Simulation summary

CrF2 (Pbcn) by Boltzmann equation in the hybrid HSE06 (remark: without scattering by spins) => lattice thermal conductivity anisotropy κ_max/κ_min at room temperature (HSE06) 5.6, smallest eigenvalue of the HSE06 κ_l tensor at room temperature 1.55 W/(m·K), HSE06-BTE ⟨κ_l⟩ at room temperature 5.17 W/(m·K)
MoO5S (P-1) by Boltzmann equation in the hybrid HSE06 (remark: without scattering by spins) => lattice thermal conductivity anisotropy κ_max/κ_min at room temperature (HSE06) 3.2, smallest eigenvalue of the HSE06 κ_l tensor at room temperature 1.77 W/(m·K), HSE06-BTE ⟨κ_l⟩ at room temperature 3.86 W/(m·K)
CaVO5As (P21) by Boltzmann equation in the hybrid HSE06 (remark: without scattering by spins) => lattice thermal conductivity anisotropy κ_max/κ_min at room temperature (HSE06) 1.4, smallest eigenvalue of the HSE06 κ_l tensor at room temperature 1.25 W/(m·K), HSE06-BTE ⟨κ_l⟩ at room temperature 1.61 W/(m·K)
MgSnVO3F3 (Pca21) by Boltzmann equation in the hybrid HSE06 (remark: without scattering by spins) => lattice thermal conductivity anisotropy κ_max/κ_min at room temperature (HSE06) 2.1, smallest eigenvalue of the HSE06 κ_l tensor at room temperature 4.81 W/(m·K), HSE06-BTE ⟨κ_l⟩ at room temperature 7.72 W/(m·K)